First-principles data

V2O5 (C2/m), compare: structure
functional: BEEF-vdW
formation energy calculated with the BEEF-vdW functional: -2.248 eV/atom
BEEF-vdW ensemble spread in E_form: 0.222 eV/atom
BEEF-vdW error estimate for the energy above the trial's reported lower-lying structure: 9 meV per atom
proportion of the ensemble in which it is energetically favoured over the lower-lying structure from its trial report: 0.0 %
experiment: V2O5 (Pmmn): formation enthalpy -373 kcal/mol, or -2.31 eV/atom (298 K)

tetragonal Os2 Si2 Zr1 (I4/mmm, No. 139), compare: mixture
functional: BEEF-vdW
formation energy calculated with the BEEF-vdW functional: -0.577 eV/atom
BEEF-vdW ensemble spread in E_form: 0.111 eV/atom
ensemble error estimate for the energy with respect to the mixture of competing phases: 61 meV per atom
fraction of the ensemble in which it is lower in energy than the mixture of competing phases: 11 %

rhombohedral N4 S1 U5 (R-3m, No. 166), compare: mixture
functional: BEEF-vdW
formation energy calculated with the BEEF-vdW functional: -1.319 eV/atom
BEEF-vdW ensemble spread in E_form: 0.294 eV/atom
ensemble error estimate for the energy with respect to the mixture of competing phases: 7 meV per atom
fraction of the ensemble in which it is lower in energy than the mixture of competing phases: 0.0 %

AsSeI (P3m1), compare: elements
functional: BEEF-vdW
formation energy calculated with the BEEF-vdW functional: -0.119 eV/atom
BEEF-vdW ensemble spread in E_form: 0.040 eV/atom

rhombohedral Ag1 Cl3 Co1 (R-3c, No. 167), compare: mixture
functional: BEEF-vdW
formation energy calculated with the BEEF-vdW functional: -0.633 eV/atom
BEEF-vdW ensemble spread in E_form: 0.193 eV/atom
ensemble error estimate for the energy with respect to the mixture of competing phases: 15 meV per atom
fraction of the ensemble in which it is lower in energy than the mixture of competing phases: 0.0 %

rhombohedral Be2 C3 Ta2 (R-3m, No. 166), compare: mixture
functional: BEEF-vdW
formation energy calculated with the BEEF-vdW functional: -0.399 eV/atom
BEEF-vdW ensemble spread in E_form: 0.174 eV/atom
ensemble error estimate for the energy with respect to the mixture of competing phases: 14 meV per atom
fraction of the ensemble in which it is lower in energy than the mixture of competing phases: 9 %

RhZn2 (Cmcm), compare: elements
functional: BEEF-vdW
formation energy calculated with the BEEF-vdW functional: -0.383 eV/atom
BEEF-vdW ensemble spread in E_form: 0.042 eV/atom

tetragonal Bi2 K1 Na5 (P4/mmm, No. 123), compare: mixture
functional: BEEF-vdW
remark: relaxed again to a volume 8% larger than its try's
formation energy calculated with the BEEF-vdW functional: -0.374 eV/atom
BEEF-vdW ensemble spread in E_form: 0.120 eV/atom
ensemble error estimate for the energy with respect to the mixture of competing phases: 9 meV per atom
fraction of the ensemble in which it is lower in energy than the mixture of competing phases: 15 %